Within DFT-PBEsol, SnAu2Ag4In5 (No. 8) (remark: doubtful: the cell and its end members may not have kept one structure) is found to have a formation energy referenced to the Cm phases of Au3Ag4In5 and Sn3Ag4In5 of 37.17 meV per atom.